Simulation summary

* NH2-terminated α-cristobalite SiO2(101) (4.9 NH2/nm²), band of the rock of CH3 bonded to C (mixed with the rock of CH2 bonded to C and N; the 4th highest in wavenumber of 4 such; 2 modes per cell) at the reacting site after the step N-H* + Hf(NEtMe)4 → N-Hf(NEtMe)3* + HNEtMe, cell area 1.6 nm²: DFT (PBEsol) (remark: not checked against measurements; one of several forms of this termination; the product may have lower forms; rough, from few k-points) integrated IR absorption intensity per cell, summed over both in-plane polarisations 2.6 km/mol